Calculated properties

According to HSE06@PBE, the NaMoO3F (0 1 0) surface (P2_1/m, no. 11) (7.4 Å thick layer) has a calculated band gap of 5.1 eV.